Calculated properties

## Si(100)-(2×1) surface with every surface dimer terminated by one F per atom, etch step F2(g) → F (on a further Si) + F (on its neighbour Ge and a further Si), with the surface's Ge-Si parted (the first reaction of F2 near the Si-Ge back bond of (*Ge)2SiF2; once the site has reacted with 1 F2; Ge in place of two of the site's Si neighbours), surface unit cell of 1.18 nm²
transition-state theory on HSE06-D3(BJ)//r2SCAN+rVV10 results
remark: r2SCAN+rVV10 missed its lab check on barriers; another bond may react more easily; the saddle may be that of another motion
log10 of the rate of passing over the activation barrier in s⁻¹ per available site, gas reactant at 1 Torr, 25 °C: 2.3
log10 of the rate of passing over the activation barrier in s⁻¹ per available site, gas reactant at 1 Torr, 250 °C: 2.8
log10 of the rate of passing over the activation barrier in s⁻¹ per available site, gas reactant at 1 Torr, 600 °C: 3.2